DFT-r2SCAN gives NbGa (space group Cmcm) an avg. Bader charge (Nb) of 0.83 e and an avg. Bader charge (Ga) of -0.83 e. DFT-r2SCAN gives Al9Si2O16(BO3) (space group Cm) an Al 3p PDOS per atom integrated over occupied states of 0.7, a band center ε_3p − E$_{VBM}$ of occupied Al states of -3.91 eV, a Si 3p PDOS per atom integrated over occupied states of 0.9, a band center ε_3p − E$_{VBM}$ of occupied Si states of -4.59 eV, a B 2p PDOS per atom integrated over occupied states of 1.0 and a band center ε_2p − E$_{VBM}$ of occupied B states of -4.96 eV. DFT-r2SCAN predicts that Ti$_4$VAl$_3$ (space group Pmma) has a zz component of the V electric-field-gradient tensor in its principal axis system of -1.35 ×10²¹ V/m², an EFG asymmetry (V) of 0.26, a V quadrupolar coupling constant C$_Q$ (absolute value) of 1.70 MHz and a highest ν$_{NQR}$(V) of 0.362 MHz. DFT-r2SCAN predicts that Rb$_3$CuGe$_4$ (space group Pmmn) has a hole effective mass along the c axis of 0.20 mₑ and a hole eff. mass (a direction) of 2.4 mₑ.